Simulation summary

When dissociation of adsorbed SiBrI₃ into SiBrI₂* and I* on Si-terminated TaSi₂(101̄2) is calculated with rev-vdW-DF2 (remark: this method missed its lab check), the Ea from the adsorbed reactant is 0.16 eV and the apparent activation barrier, referenced to the gas-phase reactant is -0.61 eV.